Calculated properties

CaGa$_3$Ge (Cm)
functional: mBEEF
remark: doubtful: it includes the strain energy of another functional's geometry
formation enthalpy: -0.3 eV atom⁻¹